S diffusion along the symmetric tilt grain boundary of hcp Ru with boundary plane (20-21) and tilt axis [1-210]
functional: RPBE
remark: the same calculation in r2SCAN missed its lab check
Em(S_Ru–V_Ru) along [1-210]: 1.65 eV
Em(S_Ru–V_Ru) along [10-1-4]: 3.23 eV
S interstitial(cy) migration barrier along [1-210]: 1.13 eV
S interstitial(cy) migration barrier along [10-1-4]: 3.08 eV